Simulation summary

## P21/c ZrO2 with 6.25% of the cations replaced by Ti, epitaxially strained to the (001) plane of the polar phase at +2% biaxial strain, in its own lowest-energy orientation, single Zr30Ti2O64 SQS
HSE06 on r2SCAN+rVV10 geometries results
remark: not checked against measurements
top of the occupied states relative to that of the polar orthorhombic Pca2_1 film, anion-aligned: 0.06 eV
conduction-band-minimum shift from the polar Pca21 film's value, anion-aligned: -0.02 eV

## reaction AsHBr(g) + e⁻ → AsH⁻(g) + Br(g)
B2GP-PLYP-D3(BJ)//ωB97X-D3(BJ) results
remark: not checked against measurements
thermochemical threshold at 0 K: 1.60 eV

## gas-phase reaction e + Ga(NH2) → Ga⁺ + NH2 + 2e
B2GP-PLYP-D3(BJ)//ωB97X-D3(BJ) results
remark: not checked against measurements
thermochemical threshold at 0 K: 9.63 eV

## AuAl [P21/m], Cl on Al's site, the 2e Al site whose nearest neighbor is Au at 2.59 Å, cell with β = 92°
RPBE + defect scattering theory results
remark: not checked against measurements; may depend on the cell's size
isotropic average of the dilute-limit defect resistivity per at.%: 33.1 μΩ cm per at.%

## LaLi2O7Ta2 [I4/mmm], crystal structure from r2SCAN
HSE06 + Boltzmann transport with a constant mean free path results
remark: the same calculation in r2SCAN missed its lab check; the mean Hall coefficient's sign depends on the scattering that is assumed; so anisotropic that a polycrystal's value can lie far from the mean; numerically unsure, as it hardly conducts in one direction
normal Hall coefficient at 295 K (low field along a, negative for n-type conduction): -5.00 ×10⁻¹⁰ m³/C
RH (ordinary, B → 0, B ∥ c, T = 295 K, negative if electron-like): -8.93 ×10⁻¹⁰ m³/C
ordinary ⟨RH⟩ (295 K, B → 0, orientation average): -6.31 ×10⁻¹⁰ m³/C

## amorphous InGaZnO4, Ga atom (bonded to 6 O; to 5 O without the defect; 2.60 Å from the defect) at interstitial H (charge -1; as a hydroxyl; nearest metals Zn at 2.2 Å, Ga at 2.2 Å, Ga at 2.6 Å, Zn at 2.8 Å and In at 3.1 Å)
LAK on r2SCAN geometries results
remark: such values missed their lab check; a learned potential made the glass; metals trap two of the electrons, and in HSE06 such forms are almost never as stable as charge +1; includes a lasting rearrangement of the glass; the sign means little, as η is near 1
quadrupole interaction constant C_Q of the ⁷¹Ga nucleus: -13.8 MHz

## vacuum-separated Hf0.5Zr0.5O2 (112) slab containing 8 cation planes and constructed from the tetragonal structure (space group P42/nmc), indexing cell: 3.6 × 3.6 × 5.2 Å, cation order: alternating Hf/Zr planes, H2O coverage: 5 per 37 Å² cell on each face
r2SCAN+rVV10 results
remark: not checked against measurements; the film left that phase as it relaxed, and what it became depends on the search
mean QTAIM charge of the cations in cation plane 1 from the surface (top and bottom averaged): 2.70 e
mean QTAIM charge of the cations in cation plane 2 from the surface (top and bottom averaged): 2.67 e
mean QTAIM charge of the cations in cation plane 3 from the surface (top and bottom averaged): 2.67 e
mean QTAIM charge of the cations in cation plane 4 from the surface (top and bottom averaged): 2.67 e

## CH adsorbed on Al/Ir-terminated IrAl(110)
RPBE//rev-vdW-DF2 results
remark: the same calculation in rev-vdW-DF2 missed its lab check
formation energy referenced to gas-phase CH4 and H2: 1.75 eV

## HfN [Fm-3m], S randomly substituted for N, c = 2.9/100 per lattice site, or 6% relative to N sites only
PBEsol results
DOS at EF: 0.30 states/(eV atom)

## clean Mo(110), MoCl5 adsorbed on a full inhibitor layer of trimethylamine (bound by NMe3 → C3H8N* + ½ H2; 3.3 per nm²), less one molecule per cell,, in-plane cell area 1.54 nm²
rev-vdW-DF2//r2SCAN+rVV10 results
remark: not checked against measurements
energy of molecular adsorption, with negative values meaning bound: -5.29 eV

## aqueous exchange reaction with reactants H3PO4 + Sn(OH)3(OSi(OH)3) and products Sn(OH)3(OP(O)(OH)2) + Si(OH)4, pure water as a continuum only, non-dissociated solutes at 1 mol/L
ωB97M-V/C-PCM//B3LYP-D4 results
remark: checked against only a few measurements
free-energy change ΔG from reactants to products at 25 °C: -3.7 kJ mol⁻¹

## N-for-O substitution in amorphous In-Ga oxide with 1 In to every 2 Ga, threefold O site in the pristine host with Ga at 1.84 Å and In at 2.11 and 2.19 Å, EF = EC, ½N2 and ½O2 as references
DD-PBE0 results
remark: a learned potential made the glass; not checked against measurements, and a related check on crystals missed; a single hole may be bound too weakly; one site in one model
E_form, charge state 0: 4.58 eV

## Ru [P63/mmc], niobium on a ruthenium site at an I1-type (0001) stacking fault
RPBE on r2SCAN geometries results
remark: not checked against measurements
ΔE_seg (site adjacent to the fault plane, nearest position, negative = segregation favored): -0.155 eV

## non-crystalline Al2O3 carrying 7.2 OH per nm² of surface, B atom (in B2H6; bonded to 4 H) of reacted B2H6 (rearranged), θ = 0.90 nm⁻²
PBEsol ΔSCF on r2SCAN+rVV10 geometries results
remark: not checked against measurements; one small patch, and a learned potential made the glass; the surface is metastable, as it has a lower form; other products may be lower
B 1s BE shift (reference: B attached to B and 4 H in B2H6 vapor): -3.22 eV

## dissociation step I2* → 2I* on the Si-terminated t-MoSi2(112) surface
r2SCAN+rVV10//rev-vdW-DF2 results
remark: not checked against measurements
reaction energy relative to isolated adsorbed species, without coadsorbate interactions: -2.11 eV

## gas-phase reaction Ga(OMe)3 + NH3 → Ga(NH2)(OMe)2 + MeOH
CCSD(T)//PBE0-D3(BJ) results
remark: not checked against measurements; the saddle lies below the separated products; the reactants first form a complex; the barrier from the reactants' complex may be much higher
single-step enthalpy of the transition state relative to separated reactants at 298 K: -23.8 kJ mol⁻¹